Computed values

r²SCAN+U run on V4Mo2O15 (C2/m) finished: bulk modulus = 58 GPa
r²SCAN+rVV10 run on In2O12TaW3 (Pn-3m, #224) finished: bulk modulus = 235 GPa
r²SCAN run on CuGdO2 (P63/mmc, #194) finished: bulk modulus = 123 GPa
PBEsol run on Li3PtGe2 (I41/amd) finished: bulk modulus = 76 GPa
r²SCAN run on ordered Rb0.75K0.25BaTiNbO6 (R3m, #160) finished: bulk modulus = 107 GPa
r²SCAN+rVV10 run on orthorhombic CdN2Sn finished: bulk modulus = 136 GPa
r²SCAN run on Cu2NbO11Ta3 (Cc, #9) finished: bulk modulus = 182 GPa
r²SCAN run on Ta3W2B5 (C2/c) finished: bulk modulus = 323 GPa
PBEsol run on ordered TbNi3Ga0.5Al4.5 (P6/mmm, #191) finished: bulk modulus = 126 GPa
r²SCAN run on OsRe2Ru (P-6m2, #187) finished: bulk modulus = 390 GPa
r²SCAN run on Al7MgO (P4/nmm, #129) finished: bulk modulus = 61 GPa
r²SCAN run on Hf3N4Ta (Pm-3m, #221) finished: bulk modulus = 298 GPa